Simulation summary

[HISS] O vacancy near the interface of monoclinic ZrO2(001) on amorphous SiO2, 0.6 Å from interface 1 in a-SiO2, coordinated by 1 Si and 1 Zr (remark: one site in one model; shallow levels aren't counted): stable charge state with the Fermi level at the VBM of monoclinic ZrO2 = 2 e, q_stable (E_F at CBM of m-ZrO2) = -1 e